First-principles data

C6H12O6 (P-1) by r2SCAN+rVV10 => m_e* at 16° from [011] 0.96 m_0, electron effective mass at 24° from the normal to the bc plane 1.4 m_0, m_e* at 22° from [1−11] 3.2 m_0
AlSnF5 (Immm) by r²SCAN => electron effective mass m_e* along the b direction 0.62 m_0, electron effective mass along a 0.63 m_0, electron effective mass along [001] 1.8 m_0